r2SCAN gives monoclinic InZn2Mg8 (C2/m, No. 12) a mean atomic volume of 21.6 A^3/atom.
r2SCAN+rVV10 predicts that Tl3Sr2NpSe6 (C2/m) has a mean atomic volume of 30.6 A^3/atom.
r2SCAN+rVV10 gives CaAs2S4 (P1) a mean atomic volume of 23.5 A^3/atom.
r2SCAN predicts that hexagonal Ba3CoC3N3 (P6_3/m, No. 176) has a mean atomic volume of 20.6 A^3/atom.
r2SCAN gives Hf2GeSi (P21/m) a mean atomic volume of 17.4 A^3/atom.
r2SCAN+rVV10 gives monoclinic K3Sb2 (C2/c, No. 15) a mean atomic volume of 38.3 A^3/atom.
r2SCAN gives NbRh2 (Pnma) a mean atomic volume of 15.0 A^3/atom.
r2SCAN gives monoclinic ZnPt2Sr2 (C2/c, No. 15) a mean atomic volume of 23.5 A^3/atom.